Within ωB97X-D3(BJ), gaseous Si(NMe2)2(NEtMe)⁻ (singlet, anion of: bis(dimethylamido)(ethylmethylamido)silicon) is found to have a shortest Si-N distance (center to ligand) of 1.817 Å, a longest Si-N distance (center to ligand) of 1.841 Å, a smallest N-Si-N angle of 96 degrees and a largest N-Si-N angle of 106 degrees.

Within ωB97X-D3(BJ), gaseous Si(NMe2)2(NEtMe) (name: bis(dimethylamido)(ethylmethylamido)silicon) is found to have a shortest Si-N distance (center to ligand) of 1.727 Å, a longest Si-N distance (center to ligand) of 1.733 Å, a smallest N-Si-N angle of 107 degrees and a largest N-Si-N angle of 111 degrees.

Within ωB97X-D3(BJ), gaseous Si(NH2)(NMe2)3⁺ (doublet, cation of: aminotris(dimethylamino)silane) is found to have a shortest Si-N distance (center to ligand) of 1.676 Å, a longest Si-N distance (center to ligand) of 1.756 Å, a smallest N-Si-N angle of 94 degrees and a largest N-Si-N angle of 116 degrees.